Computed values

| Compound | Symmetry | Method | Lowest zone-center optical phonon frequency (negative if imaginary) [cm-1] | e-ph coupling constant | Mean free path of electrons at 300 K [nm] |
|---|---|---|---|---|---|
| Al4Cu2IrRu | Cmm2 | DFT-PBEsol | 107.0 | 0.246 | 10.01 |